At the PET-OMAD-S (machine-learned potential) level, Ag2HgS3SiTe (Cm) (+1% biaxial strain in the (010) plane) shows an atomic volume of 23.6 Å^3/atom. At the PET-OMat-S (machine-learned potential) level, P4SiSnZn2 (I-4) shows a frequency of the lowest Γ-point optical mode (negative values denote imaginary frequencies) of 94.99 cm⁻¹.